First-principles data

[PET-OMat-S (machine-learned potential)] NiCoC2O6 (R-3): shear modulus (Hill average) = 65.68 GPa, Young's modulus (Hill average) = 167.0 GPa, elastic constant C11 = 265.6 GPa, elastic constant C12 = 88.97 GPa, elastic constant C13 = 67.64 GPa, elastic constant C33 = 158.2 GPa